DFT results

Sr4PtAu3 (Pmm2) by r²SCAN -> closest Pt–Au contact distance 2.89 Å, closest Au–Au contact distance 2.91 Å, closest Sr–Pt contact distance 3.16 Å, closest Sr–Au contact distance 3.24 Å